Computed values

Calculations on O6Ra2SnZr (Fm-3m) with LAK yield a computed band gap of 4.45 eV.
With HSE12, we obtain for antifluorite Mg2Si ([001]–[110] shear strain: +3%) a computed band gap of 0.58 eV. In the lab, unstrained Mg2Si (cubic, Fm-3m) shows a band gap of 0.77 eV.
With HISS+SOC, we obtain for Ge2Ir3Ni3Si (P-62m) a computed band gap of 0.00 eV.
Calculations on MgNScZr2 (P4/mmm) ((001) in-plane biaxial strain of +0.8%) with rSCAN yield a computed band gap of 0.00 eV.
With DD-r2SCANH, we obtain for Al2InN4Sc (P-4m2) (under 15 GPa pressure) a computed band gap of 3.95 eV.
With PBEsol, we obtain for CaHf2Pt2 (I4/mmm) a computed band gap of 0.00 eV.
With mBJ, we obtain for AgB2CuS2Se2 (C2) ((010) in-plane biaxial strain of -1.6%) a computed band gap of 2.22 eV.
Calculations on Sr2H2O2ClBr (P3m1) with PBEsol yield a computed band gap of 4.45 eV.